Formula; Space group; Case; Functional; Result
TiBi2 (110) surface; I4/mcm, tetragonal; -; DFT (r2SCAN); vacuum work function 4.45 eV
SnSe3 (10-3) surface; P2_1/m, monoclinic; -; r2SCAN+rVV10; surface formation energy 0.27 J/m²
Sr2Ga2F10·H2O; Cmce; -; DFT (r2SCAN); incompressibility 72 GPa
Y16AgZn7S32; P-43m, cubic; -; r2SCANh; "ρ 3.76 g/cc; signed distance to the hull of all other phases (positive above) 74 meV per atom"
Ti2ReB2 (111) surface; P4/mbm, tetragonal; -; DFT (r2SCAN); surface formation energy 3.58 J/m²
Y4C5; P2/m, monoclinic; face: (0 1 2); DFT (r2SCAN); "area-weighted mean surface energy from the Wulff construction 1.21 J/m²; relative area of the most exposed facet family in the Wulff construction 43 %; degree of flatness of the equilibrium particle shape 1.33; Wulff shape elongation 1.14; particle sphericity from the Wulff construction 0.90; formation energy at a particle size of 5 nm -0.310 eV/atom"
NbTe3 (201) surface; P2_1/m, monoclinic; -; rev-vdW-DF2; surface formation energy 0.19 J/m²
Cd3BeTe4; I-42m, tetragonal; -; r2SCAN with spin-orbit coupling; "spin-orbit split-off energy ΔSO (r2SCAN) 0.855 eV; r2SCAN spin splitting at the valence band maximum 0.000 meV; linear-in-k spin-splitting parameter of the valence band edge from r²SCAN 0.03 eV Å; r2SCAN Rashba fraction of the VBM spin texture 0.00 %; spin splitting at the bottom of the conduction band with the r2SCAN meta-GGA 0.000 meV"